First-principles data

Compound; Space group; Case; Functional; Remark; Result; experiment
thortveitite-type Mg2As2O7; C2/m; P substituting for As, 1 in 6; r2SCAN+D3(BJ); doubtful: it includes the strain energy of another functional's geometry; energy of substitution -3.94 eV; -
W3GeSi5; Cm; Al substituting for Si (site 1 of 5), 1 in 15; PBE; doubtful: it includes the strain energy of another functional's geometry; energy of substitution 0.03 eV; -
LaZn₅; No. 191; -; PBEsol; -; N(E) within ~0.4 eV of EF 0.395 states/eV per atom; -
BeCd4Se2Te3; Cm; (010) surface, 8.6 Å film; LAK; -; electron affinity (EA) 3.64 eV; -
Cu₂O; No. 224; (111) facet, film thickness 7.5 Å; HSE03; -; calculated band gap 1.65 eV; bulk Cu2O (Pn-3m): band gap = 2.0 eV (bulk)
chalcopyrite CdGeAs2; I-42d; (110) surface, 6.3 Å film; PBEsol; -; surface energy 0.59 J/m^2; -
R8 Si; -; (10-11) facet, H-terminated 10.5 Å slab; PBE; -; calculated lowest direct bandgap 0.885 eV; bulk Si (phase not stated): smallest direct gap = 3.4 eV (4.2 K, at Γ point)
Al₄AsP₃; No. 8; (010) facet, film thickness 9.8 Å; rSCAN; -; calculated band gap 1.22 eV; -
InN₄Sc₃; No. 139; neutral In monovacancy (V(In)), 32-atom simulation cell; PBE; -; "average outward displacement of the defect's nearest neighbors 0.066 Å; largest atomic shift in the host crystal 0.070 Å"; -
10H-I₂Pb; No. 156; 2D form, 2 monolayers; r2SCAN+D3(BJ); -; "average nearest-neighbor distance ⟨dNN⟩ 3.244 Å; height difference Δz between the highest and lowest atoms 10.85 Å; average layer spacing d_avg 7.093 Å"; -
inverse Heusler AlCoMn₂; No. 216; (110) facet, film thickness 8.0 Å; PBEsol; doubtful; electron work function 4.86 eV; -
1T-PtSe2; P-3m1; In substituting for Pt, 1 in 9; rev-vdW-DF2; -; N(E) within ~0.4 eV of EF 0.311 states/eV per atom; -
In4Sb2AsP; P-42m; -; PET-OMat-S (machine-learned potential); -; K0 43 GPa; -
GeSi₂; No. 1; Co dopant on a Si site (Co(Si)) (site 2 of 8), site fraction 1/16; PBEsol; doubtful; "total spin moment per cell 0.091 Bohr magnetons; maximum local spin moment 0.058 Bohr magnetons"; -
body-centered tetragonal In; -; (101) facet, film thickness 11.1 Å; PBE; -; "average nearest-neighbor distance ⟨dNN⟩ 3.298 Å; height difference between the highest and lowest nuclei in the film 8.032 Å"; -
Al₂O₃; No. 160; (11-20) facet, film thickness 6.0 Å; r2SCAN; -; ionization potential (IP) 6.92 eV; -
tetragonal BaO₂; -; (001) facet, film thickness 16.9 Å; optB86b-vdW; doubtful: it includes the strain energy of another functional's geometry; surface energy 0.47 J/m^2; -
SnO2; I4/m; (100) surface, 5.3 Å film; PBEsol; -; calculated lowest direct bandgap 0.572 eV; bulk SnO2 (P42/mnm): band gap = 3.6 eV (bulk)
CoNiSi₈V₂; No. 12; -; PBEsol; -; N(E) within ~0.4 eV of EF 0.465 states/eV per atom; -
wurtzite AlAs; No. 186; (10-10) facet, film thickness 17.4 Å; revPBE; doubtful: it includes the strain energy of another functional's geometry; surface energy 0.59 J/m^2; -
AlGa₄N₈ScY₂; No. 12; -; PBEsol; -; formation energy -0.88 eV/atom; -
InGaZnO4; R3m; Cd substituting for Ga, 1 in 4; optB88-vdW; doubtful: it includes the strain energy of another functional's geometry; energy of substitution 3.90 eV; -
F₆InTl; No. 148; -; PBE0@PBE; -; calculated band gap 5.14 eV; -
ε-H₂Zr; -; neutral native H interstitial (Hᵢ), 24-atom simulation cell; optB86b-vdW; -; N(E) within ~0.4 eV of EF 0.264 states/eV per atom; -
sinoite (N₂OSi₂); -; neutral Si monovacancy (V(Si)), 30-atom simulation cell, with respect to the elemental phases; PBE+D3; doubtful: it includes the strain energy of another functional's geometry; defect formation enthalpy ΔHf 12.72 eV; -
SrCa; Pmma; -; PET-OMAD-S (machine-learned potential); -; mixing energy relative to Sr and Ca in the P63/mmc structure 11.75 meV/atom; -
Ag₂Sc; No. 139; Hf dopant on a Sc site (Hf(Sc)), 20% Hf doping; MS2; -; N(E) within ~0.4 eV of EF 0.368 states/eV per atom; -
In3Ga3AsP5; Cm; -; PBE; -; electron effective mass m* 0.07 m_e; -
S₃SeW₂; No. 26; 2D form, 1-layer slab; HSEsol; doubtful; electron affinity (EA) 3.81 eV; -
AlAs₃GaIn; No. 156; (11-20) facet, film thickness 4.2 Å; HSE06; -; calculated band gap 2.42 eV; -
CuNiSSe; No. 156; -; SevenNet-l3i5 (machine-learned potential); -; mean atomic volume 17.5 A^3/atom; -
H₄Li₃Na; No. 221; -; PET-MAD-S 1.6+D3(BJ) (machine-learned potential); -; mean atomic volume 9.2 A^3/atom; -